First-principles data

Zr3AlC [Cmcm] by PBEsol -> density of states N(E) averaged over approximately E_F ± 0.4 eV 0.713 states/eV per atom
Sr-Ca-Mg compound SrCa3Mg4 [#123], Zr_Ca (site 1 of 3), dopant: Zr, 16.7% by LAK -> density of states N(E) averaged over approximately E_F ± 0.4 eV 0.767 states/eV per atom
Sc3AlN2 (scandium aluminum nitride) [#194], P_N, 1/16 substitution by vdW-DF2 -> density of states N(E) averaged over approximately E_F ± 0.4 eV 0.375 states/eV per atom
MgY3C [Pm-3m] by r2SCAN -> density of states N(E) averaged over approximately E_F ± 0.4 eV 0.912 states/eV per atom
Al4NPAs2 [#25], neutral As_Al (next to 1 N), 32-site supercell by r2SCAN -> density of states N(E) averaged over approximately E_F ± 0.4 eV 0.021 states/eV per atom
Ti-Ru-Al compound Ti4Ru5Al [#123], Hf_Ti (14-fold site), dopant: Hf, 12.5% by r²SCAN+SOC -> density of states N(E) averaged over approximately E_F ± 0.4 eV 0.279 states/eV per atom
SrAg3Ga9 [P-1] by PBEsol+D3(BJ) -> density of states N(E) averaged over approximately E_F ± 0.4 eV 0.341 states/eV per atom
Ba2Al7Ge [P-4m2] by TM -> density of states N(E) averaged over approximately E_F ± 0.4 eV 0.299 states/eV per atom
VTe5 (vanadium telluride), P_Te (6-fold site) in a sheet, 1/30 substitution by HSE06 -> density of states N(E) averaged over approximately E_F ± 0.4 eV 0.150 states/eV per atom, spin polarization near the Fermi level 19.69 %, total spin moment m_s of the cell 6.513 μ_B, maximum spin magnetic moment on a single atom 1.801 μ_B
CaPdNi3B (calcium palladium nickel boride) [#191], neutral Ca_Ni, 36-site supercell by PBEsol -> density of states N(E) averaged over approximately E_F ± 0.4 eV 0.454 states/eV per atom
Mo5B3 (molybdenum boride) [#69], Ga_B (10-fold site), 1/12 substitution by PBEsol -> density of states N(E) averaged over approximately E_F ± 0.4 eV 0.527 states/eV per atom
TiMo3N4 (titanium molybdenum nitride) [#194], C_N (next to 6 Mo), dopant: C, 12.5% by r²SCAN+D3(BJ) -> density of states N(E) averaged over approximately E_F ± 0.4 eV 0.406 states/eV per atom
Pt-Ni-Cu-Al compound PtNiCuAl [#47], Fe_Ni, 1/8 substitution by PBEsol -> density of states N(E) averaged over approximately E_F ± 0.4 eV 0.404 states/eV per atom, spin polarization near the Fermi level -23.91 %, total spin moment m_s of the cell 2.26 μ_B, maximum spin magnetic moment on a single atom 2.371 μ_B
Ir-Rh-Cu compound IrRh3Cu3 [#176], neutral Va_Cu, 28-site supercell by PBEsol -> density of states N(E) averaged over approximately E_F ± 0.4 eV 1.067 states/eV per atom
HfNbTi3C5 (hafnium niobium titanium carbide) [#107], neutral Va_C (next to 6 Ti), 50-site supercell by r²SCAN+D3(BJ) -> density of states N(E) averaged over approximately E_F ± 0.4 eV 0.221 states/eV per atom
Ca-Ni-Al compound CaNi3Al2 [#191], neutral Va_Ni, 36-site supercell by BEEF-vdW -> density of states N(E) averaged over approximately E_F ± 0.4 eV 0.459 states/eV per atom